Calculated properties

Crystal & Symmetry & Theory & Atomic volume [Å³/atom] \\
\hline
cubic YLiFr$_2$I$_6$ & Fm$\bar{3}$m, no. 225 & r²SCAN+rVV10 & 42.2 \\